Computed values

crystal; system; functional; remark; log10 of the rate coefficient in s⁻¹ for crossing the barrier out of the adsorbed state at 100 °C; log10 of the rate coefficient in s⁻¹ for crossing the barrier out of the adsorbed state at 200 °C
SiO₂(101) surface (α-cristobalite) bearing 4.9 OH/nm² as single silanols; "reaction O-H* + Mn(iPr-amd)2 → O-Mn(iPr-amd)* + HiPr-amd (first ligand exchange; iPr-amd = N,N'-diisopropylacetamidinato), 1.63 nm² cell"; transition-state theory on r2SCAN+rVV10; "this method missed its lab check on barriers; a lower path may exist; a second program differs on some of this step's energies; the products lie above the transition state"; 11.9; 12.1